First-principles data

bcc W(100) with 3.7 Cl atoms per nm², deposited at random and annealed, mean of 2 samples, 161 Å² surface cell by DFT (r2SCAN) (remark: the bare face reconstructs in this cell) → mean interatomic distance of bonded W–Cl pairs linking added atoms and substrate 2.52 Å